| Compound | Functional | Remark | Top optical phonon [cm⁻¹] |
|---|---|---|---|
| magnesiocoulsonite (MgV2O4) | r2SCAN | not the ground state; doubtful: the result may have an error that comes from the set-up or the analysis; without LO-TO splitting | 685 |